r2SCAN meta-GGA run on Sr₂PtSbO₆ in C2/m finished: average on-site force constant of Sr = 110 N/m, average on-site force constant of Pt = 452 N/m, average on-site force constant of Sb = 523 N/m, average on-site force constant of O = 207 N/m
r2SCAN+U run on AgCoPdO4 in Imma finished: average on-site force constant of Ag = 102 N/m, average on-site force constant of Co = 461 N/m, average on-site force constant of Pd = 521 N/m, average on-site force constant of O = 243 N/m
r2SCAN+rVV10 run on Ba₅SrS₆ in C2/m finished: average on-site force constant of Ba = 76 N/m, average on-site force constant of Sr = 67 N/m, average on-site force constant of S = 65 N/m
r2SCAN+U run on BaFeRhO₆ in P312 finished: average on-site force constant of Ba = 76 N/m, average on-site force constant of Fe = 420 N/m, average on-site force constant of Rh = 582 N/m, average on-site force constant of O = 193 N/m
r2SCAN+U run on CaCo2F6 in P-31m finished: average on-site force constant of Ca = 141 N/m, average on-site force constant of Co = 217 N/m, average on-site force constant of F = 104 N/m
r2SCAN meta-GGA run on NdAg₂In in Fm3̄m finished: average on-site force constant of Nd = 115 N/m, average on-site force constant of Ag = 47 N/m, average on-site force constant of In = 62 N/m
r2SCAN+U run on AgCuFe₂O₄ in P6̄m2 finished: average on-site force constant of Ag = 135 N/m, average on-site force constant of Cu = 170 N/m, average on-site force constant of Fe = 225 N/m, average on-site force constant of O = 204 N/m
r2SCAN meta-GGA run on Sc₃IrO₆ in R3̄ finished: average on-site force constant of Sc = 248 N/m, average on-site force constant of Ir = 526 N/m, average on-site force constant of O = 210 N/m
r2SCAN+rVV10 run on Bi4Te5S in Cm finished: average on-site force constant of Bi = 74 N/m, average on-site force constant of Te = 69 N/m, average on-site force constant of S = 61 N/m
r2SCAN meta-GGA run on Ba₃Pt₂O₉ in R3̄c finished: average on-site force constant of Ba = 71 N/m, average on-site force constant of Pt = 684 N/m, average on-site force constant of O = 161 N/m
r2SCAN meta-GGA run on Ba(ClO₃)₂·H₂O in C2/c finished: average on-site force constant of Ba = 84 N/m, average on-site force constant of H = 284 N/m, average on-site force constant of Cl = 792 N/m, average on-site force constant of O = 314 N/m
r2SCAN+rVV10 run on LiGaI3 in P21/m finished: average on-site force constant of Li = 15 N/m, average on-site force constant of Ga = 138 N/m, average on-site force constant of I = 57 N/m
r2SCAN+U run on rhombohedral iron(III) sulfate finished: average on-site force constant of Fe = 247 N/m, average on-site force constant of S = 1209 N/m, average on-site force constant of O = 372 N/m
r2SCAN+U run on Mg2MnF6 in P-31m finished: average on-site force constant of Mg = 211 N/m, average on-site force constant of Mn = 147 N/m, average on-site force constant of F = 117 N/m
r2SCAN meta-GGA run on Na2CrTi2Se6 in P-1 finished: average on-site force constant of Na = 31 N/m, average on-site force constant of Cr = 149 N/m, average on-site force constant of Ti = 115 N/m, average on-site force constant of Se = 110 N/m
r2SCAN meta-GGA run on BiMg₂ScO₆ in R3 finished: average on-site force constant of Bi = 484 N/m, average on-site force constant of Mg = 163 N/m, average on-site force constant of Sc = 241 N/m, average on-site force constant of O = 190 N/m
r2SCAN meta-GGA run on type-II clathrate germanium finished: average on-site force constant of Ge = 181 N/m
r2SCAN meta-GGA run on BaBiF₇ in Pa3̄ finished: average on-site force constant of Ba = 78 N/m, average on-site force constant of Bi = 601 N/m, average on-site force constant of F = 118 N/m
r2SCAN meta-GGA run on CaB2C2 in I4/mcm finished: average on-site force constant of Ca = 113 N/m, average on-site force constant of B = 410 N/m, average on-site force constant of C = 425 N/m
r2SCAN meta-GGA run on ilmenite-type ZnSiO3 in R-3 finished: average on-site force constant of Zn = 165 N/m, average on-site force constant of Si = 490 N/m, average on-site force constant of O = 311 N/m
r2SCAN+rVV10 run on CaBi₂Se₄ in R3̄m finished: average on-site force constant of Ca = 78 N/m, average on-site force constant of Bi = 92 N/m, average on-site force constant of Se = 77 N/m
r2SCAN+U run on brownmillerite Sr₂Fe₂O₅ in Ima2 finished: average on-site force constant of Sr = 131 N/m, average on-site force constant of Fe = 280 N/m, average on-site force constant of O = 165 N/m
r2SCAN+rVV10 run on Cs₂Au₂TiTe₄ in C222 finished: average on-site force constant of Cs = 27 N/m, average on-site force constant of Au = 57 N/m, average on-site force constant of Ti = 179 N/m, average on-site force constant of Te = 105 N/m
r2SCAN meta-GGA run on CaHgO₂ in R3̄m finished: average on-site force constant of Ca = 135 N/m, average on-site force constant of Hg = 258 N/m, average on-site force constant of O = 180 N/m